Computed values

Q: What does r2SCAN give for a neutral S vacancy (site 5 of 6) in BeCd3Zn2S6 [P3m1] (36-atom cell)?
A: The average displacement of first-nearest-neighbor atoms away from the defect site is -0.329 angstrom and the maximum host-atom displacement is 0.519 angstrom.

Q: What does PBE+D3(BJ) give for a neutral vacancy on the Se sublattice (3-fold site) in rhombohedral Sb₂Se₃ (35-atom host supercell)?
A: The average displacement of first-nearest-neighbor atoms away from the defect site is -0.133 angstrom and the maximum host-atom displacement is 0.155 angstrom.

Task: estimate the LDA result for a neutral vacancy on the C sublattice in Sn₃SiC₄ [P4̄3m] (32-atom host supercell).
Answer: average displacement of first-nearest-neighbor atoms away from the defect site -0.042 angstrom and maximum host-atom displacement 0.154 angstrom

Task: estimate the PBEsol result for a neutral Al antisite on the C site (6-fold site) in rhombohedral Al₄C₃ [R3̄m] (-1.5% biaxial strain in the (0001) plane, 28-atom supercell).
Answer: average displacement of first-nearest-neighbor atoms away from the defect site 0.229 angstrom and maximum host-atom displacement 0.300 angstrom

Task: estimate the PBEsol result for a neutral vacancy on the P sublattice (next to 1 Al and 3 Ga) in Al₃Ga₃P₂As₄ [P3m1] (36-atom host supercell).
Answer: average displacement of first-nearest-neighbor atoms away from the defect site -0.214 angstrom and maximum host-atom displacement 0.500 angstrom

Q: What does PBE give for a neutral vacancy on the Na sublattice in Na₂SeO₄ [Fddd] (28-atom host supercell)?
A: The average displacement of first-nearest-neighbor atoms away from the defect site is 0.130 angstrom and the maximum host-atom displacement is 0.220 angstrom.

Q: What does PBE give for a neutral vacancy on the Sc sublattice in GaIn₂ScO₆ [R3] (40-atom host supercell)?
A: The average displacement of first-nearest-neighbor atoms away from the defect site is 0.205 angstrom and the maximum host-atom displacement is 0.373 angstrom.

Task: estimate the r2SCAN result for a neutral vacancy on the B sublattice in AlB2-type MnB₂ (24-atom host supercell).
Answer: average displacement of first-nearest-neighbor atoms away from the defect site -0.012 angstrom and maximum host-atom displacement 0.035 angstrom

Task: estimate the PBE result for a neutral vacancy on the O sublattice (site 8 of 8) in TiZrHf₂O₈ [Pmm2] (24-atom host supercell).
Answer: average displacement of first-nearest-neighbor atoms away from the defect site 0.011 angstrom and maximum host-atom displacement 0.051 angstrom

Q: What does PBE give for a neutral Si vacancy (10-fold site) in TiCoGe2Si2 [R3m] (24-atom cell)?
A: The average displacement of first-nearest-neighbor atoms away from the defect site is -0.040 angstrom and the maximum host-atom displacement is 0.545 angstrom.

Q: What does PBEsol give for a neutral Hf-on-V antisite in V2HfSi [Fm-3m] (32-atom cell) (remark: doubtful)?
A: The average displacement of first-nearest-neighbor atoms away from the defect site is 0.084 angstrom and the maximum host-atom displacement is 0.090 angstrom.

Q: What does PBEsol give for a neutral vacancy on the Ca sublattice in FeCaOS [P6₃mc] (32-atom host supercell) (remark: not the ground state)?
A: The average displacement of first-nearest-neighbor atoms away from the defect site is 0.227 angstrom and the maximum host-atom displacement is 0.228 angstrom.

Task: estimate the PBE+D3(BJ) result for a neutral Te antisite on the Se site in Al₂TeSe [R3m] (28-atom host supercell).
Answer: average displacement of first-nearest-neighbor atoms away from the defect site 0.124 angstrom and maximum host-atom displacement 0.136 angstrom

Q: What does PBE+D3(BJ) give for a neutral W vacancy in NbWS2Se2 [P3m1] (24-atom cell)?
A: The average displacement of first-nearest-neighbor atoms away from the defect site is 0.015 angstrom and the maximum host-atom displacement is 0.113 angstrom.

Q: What does PBE give for a neutral Al antisite on the In site (site 1 of 2) in AlGaIn₂N₄ [Cm] (32-atom host supercell)?
A: The average displacement of first-nearest-neighbor atoms away from the defect site is -0.190 angstrom and the maximum host-atom displacement is 0.209 angstrom.

Task: estimate the r2SCAN result for a neutral vacancy on the Al sublattice (site 1 of 4) in Al₈Mo₃ [C2/m] (33-atom host supercell).
Answer: average displacement of first-nearest-neighbor atoms away from the defect site -0.049 angstrom and maximum host-atom displacement 0.258 angstrom

Q: What does PBE give for a neutral vacancy on the Cs sublattice in rock-salt CsF [Fm3̄m] (32-atom host supercell)?
A: The average displacement of first-nearest-neighbor atoms away from the defect site is 0.213 angstrom and the maximum host-atom displacement is 0.213 angstrom.

Task: estimate the PBEsol result for a neutral vacancy on the Hf sublattice in HfGeO₄ [Cmmm] (24-atom host supercell).
Answer: average displacement of first-nearest-neighbor atoms away from the defect site 0.100 angstrom and maximum host-atom displacement 0.204 angstrom

Task: estimate the PBEsol result for a neutral vacancy on the Hf sublattice in ZrHf [P6̄m2] (36-atom host supercell).
Answer: average displacement of first-nearest-neighbor atoms away from the defect site -0.014 angstrom and maximum host-atom displacement 0.030 angstrom

Task: estimate the r2SCAN+D3(BJ) result for a neutral vacancy on the Cd sublattice (next to 2 Cl and 4 I) in Cd₂I₃Cl [R3̄m] (24-atom host supercell).
Answer: average displacement of first-nearest-neighbor atoms away from the defect site -0.074 angstrom and maximum host-atom displacement 0.559 angstrom

Task: estimate the LDA result for a neutral Si vacancy (site 5 of 7) in Si7CGe6 [P1] (28-atom cell) (remark: doubtful: the result may have an error that comes from the set-up or the analysis).
Answer: average displacement of first-nearest-neighbor atoms away from the defect site 0.290 angstrom

Task: estimate the PBE result for a neutral Si vacancy (site 3 of 3) in Ge5Si3 [P3m1] (32-atom cell).
Answer: average displacement of first-nearest-neighbor atoms away from the defect site -0.112 angstrom and maximum host-atom displacement 0.315 angstrom

Q: What does PBE give for a neutral vacancy on the Na sublattice in alpha-AlNaO₂ (+1.2% biaxial strain in the (0001) plane of the ordered structure, 28-atom supercell)?
A: The average displacement of first-nearest-neighbor atoms away from the defect site is 0.043 angstrom and the maximum host-atom displacement is 0.094 angstrom.

Task: estimate the PBEsol result for a neutral Sc antisite on the In site in In₂Sc₂YN₅ [C2/m] (30-atom host supercell).
Answer: average displacement of first-nearest-neighbor atoms away from the defect site -0.061 angstrom and maximum host-atom displacement 0.092 angstrom